[SevenNet-0 (machine-learned potential)] V3Cr3Si2 (space group R32): energy of mixing from V3Si and Cr3Si in the Pm-3n structure = -54.61 meV/atom
[LDA] V5CrSi2 (space group P-4m2) (remark: doubtful: it includes the strain energy of another functional's geometry): energy of mixing from V3Si and Cr3Si in the Pm-3n structure = -22.51 meV/atom